RPBE//rev-vdW-DF2 run on oxygen-assisted abstraction RhH(CO)4* + O* → RhH(CO)3* + CO2* on Rh(111) precovered with 10.2 O per nm², supercell area of 1.57 nm² (remark: it may split as it lands; the barrier may be too high, as the path starts above the reactants' lowest state) finished: activation barrier with respect to the separately adsorbed reactants = 1.40 eV
r2SCAN+rVV10//rev-vdW-DF2 run on oxygen-assisted abstraction Ir(CH2CHCH2)3* + O* → Ir(CH2CHCH2)2(CH2CCH2)* + OH* on Ir(211) precovered with 7.7 O per nm², supercell area of 1.82 nm² (remark: the same calculation in rev-vdW-DF2 missed its lab check on clean surfaces' barriers; the surface itself rearranges; the layer rearranges into a higher form than its reference, and a lower one may exist) finished: activation barrier with respect to the separately adsorbed reactants = 0.32 eV